Computed values

crystal & space group & theory & interband ε$_{2}$ averaged over 800–2500 nm \\
\hline
CePuPBr$_{2}$ & P3m1 & r2SCAN+rVV10 & 11 \\